Computed values

compound  symmetry  case  theory  result
HfTe2O6  R-3  -  G0W0 with spin-orbit coupling  computed band gap 5.49 eV
(20-1) Co2Fe6Mn surface  C2/m  -  r2SCAN  surface energy γ 2.28 J/m²
GeAs2Se3  P41212  -  r2SCAN+rVV10  volume 28.1 Å³/atom
Ni2Co2Ca  I4/mmm  -  r2SCAN  volume 14.7 Å³/atom
RuCa4Si  Cm  -  r2SCAN  computed band gap 0.00 eV
CeSr2O4  Pnma  -  r2SCAN  total magnetic moment per atom 0.00 Bohr magnetons per atom
(101) RuMo4Si3 surface  I4/mcm  -  r2SCAN  surface energy γ 2.25 J/m²
AlNaK2GeS5  P1  -  r2SCAN  ρ 2.01 g/cm^3; energy relative to the most stable decomposition products 89 meV/atom; atomization energy per atom 3.66 eV per atom
AlSiCN  P3m1  temperature: 300  r2SCAN  maximum directional lattice thermal conductivity at 300 K from the Boltzmann transport equation with r2SCAN 325.99 W m⁻¹ K⁻¹; average LTC at 300 K excluding isotope scattering, from r2SCAN Boltzmann transport calculations 302.93 W m⁻¹ K⁻¹; τ_4ph⁻¹/τ_tot⁻¹ for heat-carrying modes (r2SCAN-BTE, T = 300 K) 1.5 %; κ-weighted median phonon MFP (r2SCAN, BTE, 300 K) 420.4 nm; r2SCAN-BTE κ_l ∥ a at 300 K 325.99 W m⁻¹ K⁻¹; κ_L along b at 300 K (r2SCAN, phonon BTE) 325.99 W m⁻¹ K⁻¹
Th3CrLu2O12  Cmme  temperature: 300  Boltzmann equation in the hybrid HSE06  HSE06-BTE ⟨κ_l⟩ at 300 K 5.84 W m⁻¹ K⁻¹; lattice thermal conductivity along the least conductive direction at 300 K (BTE, HSE06) 2.61 W m⁻¹ K⁻¹; max-to-min anisotropy ratio of the phonon thermal conductivity at 300 K from HSE06 BTE calculations 2.94; mean relative phonon linewidth at 300 K (BTE, HSE06) 2.59 %; relative coherence contribution to the lattice thermal conductivity at 300 K (BTE, HSE06) 12.20 %
HfTiNb4  P4/mmm  (101) surface  r2SCAN  surface energy γ 1.98 J/m²
(100) AlGaHgSiAs4 surface  P-42_1m  -  r2SCAN  surface energy γ 0.72 J/m²
Be15Pd2Li  R-3m  -  r2SCAN  r2SCAN square-wire resistivity ρ (w = 8 nm, T = 300 K, any SOC correction included) 29.1 μΩ·cm; electron Drude lifetime τ_D at T = 300 K from r2SCAN, with spin–orbit correction if any 17.5 fs; ρ_ph(77 K) from Ziman's formula (r2SCAN, with any SOC correction) 0.74 μΩ·cm; plasma frequency (r2SCAN, with any SOC correction) 3.94 eV; phonon-limited TCR at 300 K 0.514 % per K; ratio of worst-direction to best-direction resistivity in r2SCAN, after any SOC correction 2.82
(001) Ru3Sr7O13 surface  Pbam  -  r2SCAN  surface energy γ 0.72 J/m²
CH3BO2N2  P21  -  HSE06+D3  computed direct band gap 5.85 eV; ρ 1.92 g/cm^3; energy relative to the most stable decomposition products 82 meV/atom
BiNa2Rb  Fm-3m  -  r2SCAN+rVV10  ρ 4.52 g/cm^3; energy relative to the most stable decomposition products -5 meV/atom; atomization energy per atom 1.92 eV per atom
VFe2F6  P4_2/mnm  -  r2SCAN+U  volume 12.3 Å³/atom
ZrSeS  P3m1  -  r2SCAN+rVV10  bulk modulus B 36 GPa
Heusler PbMnRh2  -  -  r2SCAN  shear modulus of elasticity 51 GPa; Young's modulus 140 GPa
SnZn2HgCs2Te6  C2/c  -  r2SCAN+rVV10  bulk modulus B 24 GPa
In2CaGeN4  I-42m  -  r2SCAN  volume 14.5 Å³/atom
Bi2PbSe4  R-3m  -  HSE06+D3  total magnetic moment per atom 0.00 Bohr magnetons per atom
LiNaK2Si4  P2_1/c  temperature: 300  Boltzmann equation in PET-MAD, on a structure that the potential relaxed and DFT didn't  wave-like tunneling fraction of κ_L at 300 K from the Boltzmann transport equation with a machine learning potential 30.00 %; MLIP-BTE ratio of four-phonon to total scattering for heat-conducting modes at T = 300 K 9.0 %; Λ at κ_cum/κ_L = 0.5 (MLP-based phonon BTE, 300 K) 10.1 nm; κ_L along a at 300 K (MLIP, BTE) 0.66 W m⁻¹ K⁻¹; bb component of the lattice thermal conductivity tensor at 300 K (BTE with MLIP force constants) 0.81 W m⁻¹ K⁻¹; lattice contribution to the c-axis thermal conductivity at 300 K from Boltzmann transport theory with a machine learning potential (MLP) 0.81 W m⁻¹ K⁻¹
La2Ca2Li12Te3  P4/nmm  -  r2SCAN  total magnetic moment per atom 0.00 Bohr magnetons per atom
stannite SnZnAg2S4  -  -  AMSET without the carriers' screening of phonons (r2SCAN's bands fitted to HSE06's, with spin-orbit coupling)  relative contribution of polar optical phonons to hole scattering in the pure crystal at 600 K 90 %; p-type power factor anisotropy at 600 K (AMSET, best-axis peak over worst-axis value at the same doping) 1.3; p-type PF_max (AMSET, best axis, 600 K) 10.3 μW/(cm K²); p-type conductivity at p = 10¹⁹ cm⁻³ and 600 K (AMSET) 13 S/cm; AMSET-calculated mobility at 600 K for a hole concentration of 10¹⁹ cm⁻³ 8 cm²/Vs
AlBe2PSe2  P6_3mc  -  HSE06  heat of formation -0.81 eV per atom
HfIrSn  F-43m  -  r2SCAN  volume 21.2 Å³/atom
MgKHF2  Pmma  -  r2SCAN  r2SCAN-calculated ε_inf 2.33
Zr10Co5Ir4CuSn2Bi8  P-4  -  HSE06  computed band gap 1.01 eV
Na3LiC2N4  R-3  -  r2SCAN  static dielectric constant κ 5.4
Be3CoCr3B2  P-62m  -  PBEsol  volume 8.5 Å³/atom
Hf2PbSrO6  Pmn2_1  -  r2SCAN  computed direct band gap 4.15 eV